- elementary step HCOOH* ⟶ CHOH* + O* on a Ru(0001) surface precovered with 1,5-cyclooctadiene at 1.3 nm⁻², 1.59 nm² cell, cod: 1,5-cyclooctadiene: rev-vdW-DF2 (remark: this method missed its lab check on clean surfaces' barriers; any barrier to entering the layer is left out) apparent activation energy relative to the gas-phase reactant -0.12 eV
- splitting of surface-bound CH<sub>3</sub>OH into surface-bound CH<sub>3</sub>O and H on the rhodium (211) surface already carrying 1.7 cyclopentadienyl ligands per square nanometer, surface cell area 1.78 nm²: RPBE//rev-vdW-DF2 (remark: the search may have missed a lower arrangement of the layer; any barrier to entering the layer is left out) apparent activation energy relative to the gas-phase reactant 0.71 eV